Computed values

Task: estimate the SevenNet-l3i5 (machine-learned potential) result for PtAu15 [P-6m2].
Answer: c44 16.29 GPa, ν (Hill average) 0.437, longitudinal sound speed in the polycrystalline material 3.075 km/s, polycrystalline transverse sound velocity 1.032 km/s and θ_D from the mean sound velocity 133.4 K

Q: What does PBEsol give for Ba2Ag2SnSe4S [Cm]?
A: The formation energy per atom is -1.0 eV per atom.

Task: estimate the r²SCAN result for Mg2Y2Rh4SnSi3 [C2/m, No. 12].
Answer: D_calc 6.599 g cm⁻³, mean NN distance 2.586 angstrom, unit-cell parameter a 13.52 angstrom, b 8.483 angstrom, unit-cell parameter c 9.951 angstrom and lattice angle β of the conventional cell 132.1 °

Task: estimate the HISS result for cesium tetrabromomanganate(II) [I4/mmm, No. 139] (remark: not the ground state).
Answer: reciprocal of the direction-averaged inverse hole effective mass 0.541 m₀, Voigt–Reuss–Hill shear modulus 7.36 GPa, VRH Young's modulus 19.22 GPa, c11 31.43 GPa, c12 8.03 GPa and c13 9.91 GPa

Task: estimate the HSE06 result for SrAu2Se2 [C2/c, No. 15].
Answer: computed smallest direct gap 1.276 eV and reciprocal of the direction-averaged inverse hole effective mass 0.762 m₀

Task: estimate the rev-vdW-DF2 result for IrSnSe4 [P2/m, No. 10].
Answer: computed band gap 0.0 eV

Task: estimate the PBEsol result for PdPtBi2O8 [P2/m] (-1% biaxial strain in the (100) plane).
Answer: V/N 13 Å³ per atom

Task: estimate the HSE06 result for In2Al3As4Sb [Imm2, No. 44] (at the lattice parameters of Ga2Al3As4Sb).
Answer: computed band gap 1.5 eV

Task: estimate the HSE06 result for PtPdAgGa [P4mm, No. 99].
Answer: frequency of the lowest Γ-point optical mode (negative values denote imaginary frequencies) 79.20 cm^-1

Task: estimate the PBEsol result for Sr2CoPd3Ga4 [P-4m2].
Answer: unit-cell parameter a 4.268 angstrom, unit-cell parameter c 10.36 angstrom, D_calc 7.326 g cm⁻³ and mean NN distance 2.656 angstrom

Task: estimate the r2SCAN+rVV10 result for SnMoS4 [Cm, No. 8].
Answer: average distance from the S site to its first coordination shell 2.485 angstrom

Q: What does PBEsol give for Ca7Bi3O2 [I4/mmm, No. 139]?
A: The bulk modulus B is 44 GPa.